DFT results

When one impact of a neutral 5 eV H atom on bare Ru(0001) surface (normal impact on a slab at 0 K, aimed 0.1 Å away from the topmost Ru, with a top Ru atom 0.10 Å off the incident axis and another Ru, 2.0 Å deep, 1.48 Å off it, signed depth from the topmost host atom, negative outward) is calculated with r2SCAN molecular dynamics (remark: one trajectory, not a mean; leaves out the loss to the electrons, which may be larger), the depth of the projectile (at 0.3 fs) is -2.81 Å, the depth of the projectile (at 2.2 fs) is -2.17 Å, the depth of the projectile (at 3.9 fs) is -1.54 Å, the depth of the projectile (at 5.8 fs) is -1.01 Å, the depth of the projectile (at 6.7 fs) is -1.11 Å and the depth of the projectile (at 8.5 fs) is -1.75 Å.